Computed values

| Formula | Space group | System | Method | Remark | Result |
|---|---|---|---|---|---|
| gas-phase DEA reaction WFCl5 + e⁻ → WFCl4 + Cl⁻ | - | - | ωB97M-V//ωB97X-D3(BJ) | not checked against measurements; far from the other functionals | thermochemical threshold energy at 0 K -1.60 eV |
| amorphous In-Ga-Zn oxide (In:Ga:Zn = 3:2:1) | - | Ga atom (bonded to 4 O; 3.71 Å from the defect) at an O vacancy (charge 0; the missing O was bonded to 3 In and 1 Ga; nearest metals Ga at 1.4 Å, In at 1.8 Å, In at 2.3 Å, In at 2.9 Å and Ga at 3.7 Å) | r²SCAN | such values missed their lab check; a learned potential made the glass; the structure isn't a minimum in HSE06 | quadrupole coupling C_Q of ⁷¹Ga -21.3 MHz; field-gradient asymmetry η 0.52 |
| reaction Ru(acac)(CO)* → Ru(acac)* + CO* on Ru(0001) | - | acac: acetylacetonate | RPBE//rev-vdW-DF2 | this method puts whole depositions too far uphill | reaction energy (each species adsorbed separately) 0.00 eV |
| isolated slab with 6 metal-atom layers built from bulk P21/c Hf0.5Zr0.5O2 in the (100) orientation | - | layered Hf/Zr ordering, 2 adsorbed HCl per face, 27 Å² surface cell | r2SCAN+rVV10 | not checked against measurements; sensitive to the arrangement of H; the k-mesh can miss a band edge | electron affinity (from the bulk band edge, mean of both faces) 4.36 eV |
| hexagonal Ag1 Lu1 Si1 | P-62m | cell and coordinates from the r²SCAN meta-GGA | r2SCAN+SOC | - | ballistic conductance per area (across the (0001) plane) 0.120 ×10¹⁵ S/m²; ballistic conductance per area (across the (10-10) plane) 0.0757 ×10¹⁵ S/m²; ballistic conductance per area (across the (11-20) plane) 0.0736 ×10¹⁵ S/m²; ballistic conductance per area (across the (10-11) plane) 0.113 ×10¹⁵ S/m² |
| orthorhombic disilicon dinitride oxide | Cmc2_1 | niobium incorporated on the silicon sublattice | r²SCAN | the spin is unsure | local moment on the Nb atom (charge -2, in its PAW sphere) 0.58 μB |
| orthorhombic titanium disilicide | Fddd | off-center substitutional Cl at the Ti site, cell axes in order of increasing length a, b, c | r²SCAN | - | relaxation volume (192-site supercell) 12.1 Å³; distance from the defect atom to the nearest Si atom 2.29 Å; displacement of the Cl defect atom from the center of its site 1.03 Å; Bader charge of the Cl defect atom -0.89 e |
| H/Si(100)-(2×1) (1 H per dimer atom, then H → F at 3.4 nm⁻²) | - | recoil ejection of SiF from the surface, 1.18 nm² cell, 0 K, one simulation of a 8.689 eV kick along the outward normal to the whole SiF unit, which is anchored by 3 Si-Si bonds and whose Si sits 1.51 Å below the top atom | r2SCAN molecular dynamics | - | gain in potential energy (at 101.8 fs) 6.68 eV; gain in potential energy (at 128.8 fs) 6.85 eV; gain in potential energy (at 160.3 fs) 6.86 eV |
| wurtzite AlN with Ga on 16.7% of the cation sites and Lu on 16.7% of the cation sites | - | stress-free, one quasi-random Al32Ga8Lu8N48 cell | HSE06 | not checked against measurements | lattice constant a 3.224 Å; lattice constant c 5.091 Å |
| 3C-SiC (F-43m) with As on 3.12% of the C sites (1.5×10²¹ cm⁻³) | - | periodic array of neutral dopants, at the undoped r2SCAN lattice, no spin-orbit coupling | LAK on r2SCAN geometries | the same calculation in HSE06 missed its lab check | optical effective mass (undoped host with as many electrons in rigid bands) 0.379 m_e; unscreened plasma energy (undoped host with as many electrons in rigid bands) 2.34 eV |
| NiCl/NiAl(110) adsorption system (Al/Ni-terminated, 7.5 AlCl/nm² preadsorbed) | - | supercell area of 0.94 nm² | rev-vdW-DF2 | the layer rearranges into a higher form than its reference, and a lower one may exist | shortest bond from adsorbate Ni to surface Al 2.42 Å; shortest bond from adsorbate Ni to surface Ni 2.44 Å; shortest bond from adsorbate Cl to surface Ni 2.42 Å; Ni-Cl bond length within the adsorbate 2.17 Å |
| a-Ta2O5 slab with 4.7 surface OH per nm² | - | reaction OH* + aniline → NHPh* + H2O, surface cell area 1.27 nm² | rev-vdW-DF2//r2SCAN+rVV10 | not checked against measurements; one patch of a glass that a learned potential made; the slab has a lower form | reaction energy (from the separated reactants to the adsorbed products) -0.30 eV; reaction energy (from the separated reactants to the separated products) 0.24 eV; desorption energy of the gaseous product 0.54 eV |
| a-HfO2 slab with 6.7 surface OH per nm² | - | dicarbonyl(cyclopentadienyl)(ethyl)ruthenium adsorbed, surface cell area 1.19 nm² | transition-state theory on optB88-vdW//r2SCAN+rVV10 | not checked against measurements; one patch of a glass that a learned potential made | Arrhenius activation energy of molecular desorption (250 °C) 1.04 eV; log10 of the rate constant of molecular desorption in s⁻¹ (150 °C) 5.8; log10 of the rate constant of molecular desorption in s⁻¹ (250 °C) 8.2; log10 of the rate constant of molecular desorption in s⁻¹ (350 °C) 9.8; log10 of the rate constant of molecular desorption in s⁻¹ (450 °C) 11.0 |
| gas-phase dissociative ionization e⁻ + SeMe(NCO) → SeMe + NCO⁺ + 2 e⁻ | - | - | ωB97M-V//ωB97X-D3(BJ) | not checked against measurements | thermochemical threshold energy at 0 K 14.23 eV |
| amorphous 2:1:2 indium-gallium-zinc oxide | - | Zn atom (bonded to 4 O; 2.74 Å from the defect) at interstitial H (charge +1; as a hydroxyl; nearest metals In at 2.6 Å, In at 2.7 Å, Zn at 2.7 Å, Zn at 2.8 Å and Zn at 3.0 Å) | HSE06 on r2SCAN geometries | such values missed their lab check; a learned potential made the glass | quadrupole coupling C_Q of ⁶⁷Zn 38.9 MHz |
| ligand-exchange equilibrium [TaO(OH)3(H2O)2] + HF ⇌ [TaF(OH)4(H2O)] + H2O in water | - | - | ωB97M-V/SMD//B3LYP-D4 with 12 explicit outer waters | not checked against measurements, and ωB97M-V/SMD's mean absolute error on binding constants is 1.8 log units | log10 of the equilibrium constant at 25 °C 6.5; standard Gibbs energy of reaction at 25 °C -37.2 kJ/mol |